Calculated properties

- Ag2CoSnS4 [I-42m]: r²SCAN (remark: not the ground state) E_f -0.4 eV per atom
- KLaS2 [P63/mmc]: RPA@r²SCAN E_f -2.2 eV per atom